{"compound": "SnCSi", "space_group": "Imm2, orthorhombic", "system": "(001)-plane biaxial strain: +1.2%", "method": "r2SCAN meta-GGA", "longest C bond length in the first coordination shell [Å]": 2.240, "(001) out-of-plane strain [%]": -1.045}
{"compound": "CH5NO2", "space_group": "Pc, monoclinic", "method": "r2SCAN+D3(BJ)", "longest C bond length in the first coordination shell [Å]": 1.107}
{"compound": "carbon disulfide (CS2)", "space_group": "Cmce, orthorhombic", "system": "at a pressure of 3 GPa", "method": "HSE06+D3", "longest C bond length in the first coordination shell [Å]": 1.539, "volume change [%]": -27.22}
{"compound": "monoclinic barium carbonate", "system": "at a pressure of 4 GPa", "method": "r2SCAN meta-GGA", "longest C bond length in the first coordination shell [Å]": 1.286, "volume change [%]": -11.82}
{"compound": "silicon carbide (SiC)", "space_group": "Pnnm, orthorhombic", "system": "at a pressure of 3 GPa", "method": "r2SCAN meta-GGA", "longest C bond length in the first coordination shell [Å]": 1.604, "volume change [%]": -1.386}
{"compound": "Zr3Ti6CN2", "space_group": "C2/m, monoclinic", "system": "(001)-plane biaxial strain: +0.8%", "method": "r2SCAN meta-GGA", "longest C bond length in the first coordination shell [Å]": 2.350, "(001) out-of-plane strain [%]": -0.477}
{"compound": "Nb6C2ON3", "space_group": "Cm, monoclinic", "system": "(001)-plane biaxial strain: -2.4%", "method": "r2SCAN meta-GGA", "longest C bond length in the first coordination shell [Å]": 2.173, "(001) out-of-plane strain [%]": 1.816}
{"compound": "W3VCN", "space_group": "Imm2, orthorhombic", "system": "(010)-plane biaxial strain: +1.5%", "method": "r2SCAN meta-GGA", "longest C bond length in the first coordination shell [Å]": 2.140, "(010) out-of-plane strain [%]": -0.575}